Formula; System; Functional; Remark; Piezoelectric coupling coefficient k_t^2 [%]
wurtzite Al0.75Sc0.25N with O on 6.25% of the anion sites and compensating vacancies on 2.08% of the cation sites; (0001) film at +1% biaxial strain, one quasi-random Al35Sc12N45O3 cell; DFT (LDA); the same calculation in r2SCAN+rVV10 missed its lab check; 21.9
wurtzite AlN with 18.8% Be on the cation sublattice compensated by V_N on 6.25% of N sites; stress-free, one quasi-random Al39Be9N45 cell; r2SCAN+rVV10; this method missed its lab check; 6.8
wz-GaN:Li,Hf with 8.33% Li and 16.7% Hf as percentages of all cation sites; stress-free, one quasi-random Ga36Hf8Li4N48 cell; r2SCAN+rVV10; not checked against measurements; 8.3
wurtzite BeO with Mg on 41.7% of the cation sites; stress-free, one quasi-random Be28Mg20O48 cell; DFT-PBEsol; not checked against measurements; 17.5